Compound & Space group & Method & Remark & Result & lab value \\
\hline
YScPt$_{2}$ & Pmmn & the RPA on formation and cohesion (on PBEsol's orbitals) & - & energy of formation from the elements within the RPA -1.23 eV per atom & - \\
NiCuAl$_{2}$ & Cmmm & the RPA on formation and cohesion (on PBEsol's orbitals) & - & energy of formation from the elements within the RPA -0.43 eV per atom & - \\
LaI & P63/mmc & the RPA on formation and cohesion (on PBEsol's orbitals) & - & energy of formation from the elements within the RPA -1.20 eV per atom & - \\
Sc$_{2}$TiIr$_{5}$B$_{2}$ & P4/mbm & the RPA on formation and cohesion (on PBEsol's orbitals) & from hcp Ti & energy of formation from the elements within the RPA -0.92 eV per atom & - \\
calcium disilicide (CaSi$_{2}$) & I4$_{1}$/amd & the RPA on formation and cohesion (on PBEsol's orbitals) & - & energy of formation from the elements within the RPA -0.30 eV per atom; RPA cohesive energy 3.70 eV per atom & CaSi2 (R-3m): formation enthalpy -151.04 kJ/mol \\
Ba2ZnP2 & Ibam & the RPA on formation and cohesion (on PBEsol's orbitals) & - & energy of formation from the elements within the RPA -1.06 eV per atom; RPA cohesive energy 3.33 eV per atom & - \\
C15 CeNi$_{2}$ & - & the RPA on formation and cohesion (on PBEsol's orbitals) & - & energy of formation from the elements within the RPA -0.33 eV per atom & - \\
perovskite CaNiH$_{3}$ & - & the RPA on formation and cohesion (on PBE's orbitals) & - & energy of formation from the elements within the RPA -0.39 eV per atom; RPA cohesive energy 2.89 eV per atom & - \\